Q: What does the study of adsorption in HSE06+D4 (starting from r2SCAN+rVV10's structures) give for the (001) surface of Nb3F7 in I4/mmm (slab: large)?
A: The adsorption energy E_ads of CO calculated using HSE06 with the D4 dispersion correction is -0.74 eV.

Q: What does r2SCAN+rVV10 give for Ba2Ir9Al9 in P4/nmm?
A: The shear modulus G is 59 GPa and the E is 141 GPa.

Task: estimate the r2SCAN+U result for MgFeV2O8 in P-1.
Answer: volume per atom 11.8 Å^3/atom

Task: estimate the r2SCAN+rVV10 result for SbO(PO4) in C2/c.
Answer: ΔH_f -1.99 eV per atom

Q: What does r2SCAN+U give for NiPdF6 in R-3?
A: The computed bandgap energy is 2.14 eV.

Q: What does an optimally tuned hybrid (PBE-based) give for RbPSeS2 in Immm?
A: The tuned short-range Hartree–Fock exchange fraction is 33.5 % and the Wannier spread Ω of the orbital used for tuning is 4.13 Å².

Task: estimate the r2SCAN (on a learned potential's structures, which DFT didn't relax again where its forces were small, with any size correction from that potential's own relaxations) result for bixbyite Al2O3 in Ia-3 (ion: Cu, by: interstitial, directions: 1).
Answer: interstitial Cu migration barrier along the lowest-energy path 1.79 eV

Q: What does DFT (r2SCAN) give for Nd2Fe9Al8 in R-3m?
A: The ΔH_f is -0.27 eV per atom.